Compound	Space group	Theory	Result
MnBe₃Se₄	I4̄2m	r²SCAN	theoretical band gap 2.41 eV
SnH₂F₂	Im3̄m	r2SCAN+rVV10	volume 20.4 Å³/atom
ordered Ta₁.₅Nb₀.₅MoCN₂	Amm2	r²SCAN	volume 10.7 Å³/atom
YTe₂S	Cmcm	r2SCAN+rVV10	shear modulus 27 GPa; Young's modulus 68 GPa